[LAK on r2SCAN geometries] amorphous indium gallium oxide with an atomic In:Ga ratio of 2:1, In atom (neighbours O at 2.08, 2.12, 2.17, 2.20, 2.21 and 2.62 Å; nearest metal Ga at 3.13 Å; 2.52 Å from the defect) at an O vacancy (charge +2; the missing O was bonded to 3 In and 1 Ga; nearest metals In at 2.4 Å, Ga at 2.5 Å, In at 2.5 Å, In at 2.6 Å and Ga at 3.3 Å) (remark: such values missed their lab check, which had only other elements; a learned potential made the glass; includes a lasting rearrangement of the glass): quadrupole coupling C_Q of ¹¹⁵In = 282 MHz, field-gradient asymmetry η = 0.35